Simulation summary

Q: What does PBEsol give for CsCl-type RuSi (+1% isotropic strain within the (001) plane)?
A: The lowest optical phonon frequency at Γ (imaginary shown as negative) is 227.5 cm^-1.

Q: What does PBEsol give for Mo3Ni intermetallic (space group Pm-3m) (with the lattice vectors of Fe3Ni) (remark: doubtful)?
A: The average DOS within approximately ±0.2 eV of the Fermi level is 0.534 states/eV per atom.

Task: estimate the PET-OMat-S (machine-learned potential) result for the magnesium mercury zinc telluride MgHg3Zn2Te6 (space group P3m1).
Answer: bulk elastic modulus 36 GPa

Task: estimate the PBEsol result for Fe3Sn intermetallic (space group P6_3/mmc) (treated as non-magnetic) (remark: doubtful).
Answer: cell length a 5.256 Å and average nearest-neighbor distance 2.486 Å
In the lab, Fe3Sn (D0_19, P63/mmc) shows a = 5.46, c = 4.36 Å (phase stable 760-900 C).

Task: estimate the PBEsol result for ordered NiIn1.25Ga0.75 (space group P-43m) (with the lattice vectors of Pt4In5Ga3).
Answer: computed band gap 0.00 eV

Q: What does PBE+D3 give for AlGaNP (space group Pc)?
A: The average DOS within approximately ±0.4 eV of the Fermi level is 0.069 states/eV per atom.

Task: estimate the WC result for the lead tin phosphide PbSnP2 (space group P-6m2).
Answer: mean carrier speed at the Fermi energy 7.260 10⁵ m/s

Task: estimate the revPBE+U result for the zinc chloride ZnCl2 (space group R-3m) (with the lattice vectors of NiCl2).
Answer: computed band gap 4.32 eV

Q: What does AM05 give for B2 MgY (remark: without LO-TO splitting)?
A: The maximum zone-center phonon frequency (no LO-TO splitting) is 229 cm^-1.

Task: estimate the PBE result for the lanthanum yttrium lutetium oxide La2YLuO6 (space group P3m1) (-2.25% isotropic strain within the (0001) plane) (remark: doubtful).
Answer: directionally averaged hole effective mass (harmonic mean) 1.281 m_e

Q: What does AM05 give for ordered Sn0.5Si0.5O2 (space group P6_3mc) (remark: doubtful: it includes the strain energy of another functional's geometry)?
A: The ΔH_f is -1.74 eV per atom.

Task: estimate the PBE+D3(BJ) result for the zirconium platinum selenide ZrPt3Se8 (space group C2/m) (uniaxially strained by +1.5% along [001]).
Answer: cell length a 22.16 Å, b lattice parameter 3.742 Å, c 6.464 Å, density ρ 8.462 g/cm3, average nearest-neighbor distance 2.554 Å and distance from platinum to the closest atom in its first coordination shell 2.507 Å